Simulation summary

DFT-PBEsol run on Ga6N3As2Sb [Cm], Ge_Ga (site 4 of 6), 1 in 18 finished: N(E) within ~0.4 eV of E_F = 0.058 states/eV per atom
DFT-PBEsol run on intermetallic Mg4LaIr2 (100) [P4_2/mnm], 4.2 Å film finished: E_vac − E_F = 3.5 eV
DFT (r2SCAN) run on CoLaBC [P4/nmm], C_i^{0}, 32-atom cell finished: max. displacement of host atoms = 0.371 Å
DFT (r2SCAN) run on PtNi2 [C2/m], (100) surface, 3.9 Å film finished: surface energy σ = 2.1 J/m^2
r2SCAN+rVV10 run on intermetallic Ti2Ni2Al [P4/mbm], Cu_Ni, 1 in 12 finished: N(E) within ~0.4 eV of E_F = 0.617 states/eV per atom
WC run on copper vanadium oxide CuV2O6 [P-1], (110) slab, 9.6 Å film finished: magnetic moment = 0.1 μB/atom
optB88-vdW run on intermetallic Ca2Zn3 [Immm] finished: formation energy per atom = -0.3 eV/atom
hybrid DFT (HSE06) run on copper cadmium aluminum selenide CuCd2AlSe4 [I-4] finished: average electron effective mass = 0.13 m_0
DFT (r2SCAN) run on bismuth gallium oxide BiGaO3 [Pmc2_1], Ge_Bi, 1 in 6 finished: substitution energy = 1.1 eV
r2SCAN+D3(BJ)-ATM run on ordered In0.875Ga0.125Se [Cm], 2D form, 1 layer (remark: doubtful) finished: electron affinity χ = 4.2 eV
MACE-MPA-0 (machine-learned potential) run on intermetallic Mg2CuAl (110) [P4mm], 6.4 Å film finished: surface energy σ = 0.8 J/m^2
r2SCAN+rVV10 run on SnIn2TeO8 [Cmmm], Al_Sn, 1 in 4 finished: total magnetic moment per cell = 0.972 Bohr magnetons, largest atomic spin magnetic moment = 0.214 Bohr magnetons
DFT (r2SCAN) run on strontium mercury phosphide Sr2HgP2 [Cmc2_1], Vac_Sr^{0} (9-fold site), 30-atom cell finished: max. displacement of host atoms = 0.563 Å
DFT (r2SCAN) run on scandium indium aluminum nitride Sc2InAl2N5 [I4mm], Y_Sc (site 2 of 2), 1 in 10 (remark: doubtful: the cells may differ in a second way, such as a distortion that only some of them made, so their differences needn't come from the stated change) finished: unit cell dimension a = 3.165 Å, unit cell dimension c = 21.80 Å, mean dopant–neighbour distance over the 6 closest atoms = 2.327 Å, change in cell volume per atom = 2.818 %
r2SCAN+SOC run on yttrium platinum silicide Y2PtSi3 [P6/mmm], As_Si, 1 in 12 finished: N(E) within ~0.4 eV of E_F = 0.298 states/eV per atom
r2SCAN+SOC run on intermetallic TaMo5 (11-20) [P-3m1], 8.9 Å film finished: E_vac − E_F = 4.6 eV
WC run on intermetallic Fe5CoAl6 [Cmmm] finished: magnetic moment = 0.3 μB/atom
DFT (r2SCAN) run on intermetallic MgGa3 [I4/mmm], Li_Ga (site 1 of 2), 6.67% Li finished: N(E) within ~0.4 eV of E_F = 0.336 states/eV per atom
DFT-PBEsol run on Ge3SSeTe [Cm] finished: formation energy per atom = -0.2 eV/atom
vdW-DF2 run on copper phosphide Cu8P [I4/mmm] (remark: doubtful: it includes the strain energy of another functional's geometry) finished: formation energy per atom = 0.2 eV/atom
rev-vdW-DF2 run on Y4AlFe3I4 [Cm] finished: mass density = 5.543 g/cm^3, mean nearest-neighbor separation = 2.747 Å, unit cell dimension a = 24.30 Å, b-axis length = 3.956 Å, unit cell dimension c = 6.870 Å, conventional unit cell angle β = 106.3 deg
optB86b-vdW run on ReMo4S8Se2 [Cm] finished: N(E) within ~0.4 eV of E_F = 0.475 states/eV per atom
r2SCAN+rVV10 run on cesium copper fluoride CsCuF3 [P4/mbm], (100) slab, 6.4 Å film finished: magnetic moment = 0.2 μB/atom
rVV10 run on 2H-NbSe2 [P63/mmc], Hf substituting for Nb, 1 in 8 (remark: doubtful: the cells may differ in a second way, such as a distortion that only some of them made, so their differences needn't come from the stated change) finished: substitution energy = -0.6 eV
r2SCAN-L run on Cs3KNa2As2 [C2/m] (remark: doubtful: it includes the strain energy of another functional's geometry) finished: ΔE_mix vs. R-3m Cs3Na3As2 and R-3m Cs3K3As2 = -10.32 meV atom⁻¹
BLYP run on aluminum antimonide AlSb [P4_2/mnm], (100) slab, 11.2 Å film finished: ionization potential = 4.7 eV; vs lab value: AlSb (phase not stated): ionisation energy = 5.22 eV (photothreshold)
RS-DDH run on LiH3O2 [C2/m], Vac_H^{0} (site 2 of 2), 48-atom cell finished: computed gap between the highest occupied and lowest unoccupied levels = 5.703 eV, total magnetic moment per cell = 1 Bohr magnetons, largest atomic spin magnetic moment = 0.361 Bohr magnetons
DFT (r2SCAN) run on intermetallic SrSc4Ni5 (110) [P4/mmm], 6.8 Å film finished: mean nearest-neighbor separation = 2.637 Å, z_max − z_min of the slab's atomic positions = 5.897 Å, shortest interatomic distance = 2.461 Å
MS1 run on Al2NP [Cm], Si_P (site 1 of 2), 1 in 8 (remark: doubtful: the cells may be in different spin or electronic states, so their differences needn't come from the stated change) finished: computed maximum gap around the Fermi energy = 0.467 eV
PET-MAD-S 1.6 (machine-learned potential) run on barium nickel silicide Ba2NiSi3 [P-62m], Sb_Si (site 1 of 2), 1 in 18 finished: substitution energy = -0.2 eV
TASK run on Y3Si4 [Cmcm], Ga substituting for Si (next to 3 Si and 6 Y), 12.5% Ga finished: N(E) within ~0.4 eV of E_F = 0.365 states/eV per atom
PET-OMat-S (machine-learned potential) run on Ni3PtSi4 [Pm] finished: K_0 = 167 GPa